We ran rev-vdW-DF2 on the band of the bend of OH bonded to Si (the lower in wavenumber of 2 such; 3 modes per cell) at the reacting site after the step In-O-H* + HfCl4 → In-O-HfCl3* + HCl (earlier: InMe3 binds at O-H and loses Me as CH4, then H2O replaces the grafted group's Me with OH, releasing CH4 (twice)) on α-cristobalite SiO2(101) with 4.9 single silanols per nm² (1.6 nm² cell) (remark: not checked against measurements; the product may have lower forms) and found that its surface-normal component of the infrared intensity per cell is 220 km/mol.